formula; symmetry; method; G-modulus [GPa]; Young's modulus E [GPa]
Sn₂Ni₂NbSc; I4̄2d; r²SCAN; 78; 196
Hf7WO16; Fm-3m; r²SCAN; 128; 332
AgAsO₃; C2/c; r²SCAN; 11; 31
CoFe₁₄Mn; R3m; r²SCAN; 67; 177
La2Ir4ZnGe3; P-4m2; r²SCAN; 45; 122
Y2B3C2; Cmmm; DFT-LDA; 67; 178
ordered Mg₀.₂Hg₀.₈Te; P3m1; r2SCAN+rVV10; 13; 34
IrMgLi₂; P4̄3m; r²SCAN; 31; 80
Hf3ZrO; Cm; r²SCAN; 64; 166
Pb₂BaCl₆; P3̄1m; r2SCAN+rVV10; 6; 17
RhBaKH₆; F4̄3m; r²SCAN; 17; 44
Sn₂In₃Au₄Sb; P3m1; r2SCAN+rVV10; 16; 46
Rb₂As₃; Fmmm; r2SCAN+rVV10; 8; 20
SnAlPt₆; P4/mmm; r²SCAN; 82; 219
Ti9O2N4; C2/m; r²SCAN; 110; 282
Fe6CoSi; P4/mmm; r²SCAN; 88; 227